Calculated properties

Crystal	Symmetry	System	Theory	Remark	Result
monoclinic BaZnAs2O7	#14	-	HSE06 hybrid DFT	-	computed VBM–CBM gap 5.13 eV
cubic LiRu3Al4	#229	-	r2SCAN meta-GGA	-	magnetization M 0.00 μB/atom
orthorhombic MgV2O5	#63	-	HSE06 hybrid DFT	-	computed lowest direct bandgap 3.88 eV; ρ_calc 3.40 g/cm^3; decomposition energy ΔE_d (compound minus competing phases) -3 meV/atom
rhombohedral Mn3Pd5Sn2	#166	(10-14) face	r2SCAN meta-GGA	-	workfunction 4.35 eV
orthorhombic Ba2ZnSe3	#62	-	the study of doping limits (r2SCAN+rVV10, against HSE06's band edges)	-	n-type pinning energy below the CBM 0.32 eV; p-type Fermi level limit above E_v -0.14 eV; higher of the two doping limits, each measured into the gap from its band edge 0.32 eV
tetragonal MgCdZn2Te4	#82	-	DD-r2SCANH with spin-orbit coupling	-	computed VBM–CBM gap 2.42 eV
tetragonal SmTiGe	#129	-	r2SCAN meta-GGA	-	K_0 84 GPa
Bi24V2O41	P222	S on V's site	r2SCAN, against HSE06's band edges	-	donor CTL below the CB minimum 0.36 eV; defect acceptor level above the valence band edge 2.44 eV; depth of the defect's deepest level from the nearer band edge 0.36 eV
hexagonal Sr3Co(CN)3	#176	-	an optimally tuned hybrid (PBE-based)	-	tuned short-range Fock exchange fraction α 7.7 %; spread of the Wannier function used for tuning 3.88 Å²
monoclinic K3Ca2BiO6	#12	-	HSE06 hybrid DFT	-	computed VBM–CBM gap 3.34 eV
orthorhombic SrPd	#63	(0 1 0) face	r2SCAN meta-GGA	-	workfunction 2.53 eV
AgTaP2O6(P2O7)	P212121	-	HSE06 hybrid DFT	-	computed VBM–CBM gap 3.69 eV
cubic La4Si3	#220	(3 2 1) face	GGA-PBEsol	-	surface formation energy 1.07 J/m²
rhombohedral Ag8ZrTe6	#148	-	HSE06 with spin-orbit coupling	-	bandgap calculated using HSE06 with SOC 0.22 eV; E_inv (HSE06, negative for inverted bands) 0.22 eV
rutile SnO2	P42/mnm	-	HSE06 (on a learned potential's structures, which DFT didn't relax again where its forces were small, with any size correction from that potential's own relaxations, and in HSE06's lattice)	-	activation energy for oxygen migration in all three dimensions by the vacancy mechanism, calculated with HSE06 1.43 eV
tetragonal AgCuIn2Te4	#82	(1 2 1) face	r2SCAN+rVV10	may be polar	surface formation energy 0.55 J/m²